First-principles data

- Ba2AuP in Fm-3m: HSE06 theoretical least direct gap 1.30 eV
- MgAl(BO3)(CO3) in P2/c: HSE06 theoretical least direct gap 6.57 eV
- PtGeIr2S4 in Cc: HSE06 theoretical least direct gap 0.90 eV
- WMoO6 in Pm: HSE06 theoretical least direct gap 3.82 eV, theoretical band gap with spin-orbit coupling 2.83 eV